Computed values

## ordered SiTe$_{1.25}$Se$_{0.75}$ (space group I$\bar{4}$c2)
r²SCAN results
G-modulus: 8 GPa
Young's modulus E: 20 GPa

## Rb$_{3}$Pd$_{9}$Ge$_{4}$Si$_{2}$ (space group Cmcm)
r²SCAN results
magnetic moment per atom: 0.00 μB per atom

## ordered BeGe$_{0.5}$Si$_{0.5}$N$_{2}$ (space group I$\bar{4}$2m)
r²SCAN results
bulk modulus K: 230 GPa

## TiV$_{2}$Tc$_{2}$(105) slab (space group I4/mmm)
r²SCAN results
work function φ: 4.69 eV

## Ba$_{2}$Ga(001) slab (space group Pnma)
r2SCAN+rVV10 results
work function φ: 2.24 eV

## LiVMoO6 (space group Cm)
HSE results
computed energy gap: 4.19 eV

## Be$_{2}$CdGe$_{5}$As$_{2}$Te$_{2}$ (space group P$\bar{4}$m2)
r2SCAN+rVV10 results
mean atomic volume: 23.2 Å3/atom

## CaSb$_{2}$O$_{4}$ (space group P4$_{2}$/mbc)
HSE results
computed minimum direct band gap: 3.62 eV

## LaPt4Hg (space group Cmmm), (130) surface
r²SCAN results
surface energy: 1.30 J/m²

## (NH$_{4}$)$_{4}$KMgZn$_{6}$In$_{2}$F$_{21}$ (space group C2)
r²SCAN results
calculated density: 4.01 g/cm3
energy relative to competing phases: 15 meV per atom
E$_{coh}$: 3.62 eV/atom

## ordered Hg$_{0.25}$Zn$_{0.75}$Se$_{0.5}$S$_{0.5}$ (space group C2)
r²SCAN results
calculated density: 5.70 g/cm3
energy relative to competing phases: 37 meV per atom
E$_{coh}$: 2.70 eV/atom

## Ca$_{12}$Gd$_{5}$ZrTiTa$_{5}$O$_{36}$ (space group P$\bar{1}$)
r²SCAN results
mean atomic volume: 13.1 Å3/atom

## ordered Ba$_{1.5}$Sr$_{0.5}$Ge(10$\bar{1}$0) slab (space group P$\bar{6}$2m)
r²SCAN results
remark: on (10−10), with the saddle 0.17 eV below the gas
activation barrier E$_{a}$ for dissociative adsorption of NH$_{3}$(g) calculated with the r2SCAN functional: 0.00 eV

## GdAu$_{15}$Se$_{16}$ (space group P2/m)
r2SCAN+rVV10 results
E$_{f}$: -0.20 eV/atom

## TiRu$_{3}$ (space group Pm$\bar{3}$m)
r²SCAN results
calculated density: 10.41 g/cm3
energy relative to competing phases: 215 meV per atom
E$_{coh}$: 6.10 eV/atom
total density of states (TDOS) at E$_{F}$: 1.05 per eV per atom

## Ni$_{5}$PtN$_{2}$ (space group Cmmm)
r²SCAN results
remark: the magnetic order is undecided
net magnetization: 0.08 T
unsigned degree of spin polarisation at E$_{F}$: 11 %
energy of the lowest non-ferromagnetic order relative to the ferromagnetic state: 1 meV per magnetic atom